Simulation summary

Compound	Symmetry	Method	Average Born effective charge of Pb [e]	Maximum refractive index n over all polarization directions
Pb2Cu2Te3	Pnma, orthorhombic	derived from perturbation theory for the dielectric response (r2SCAN)	4.87	4.44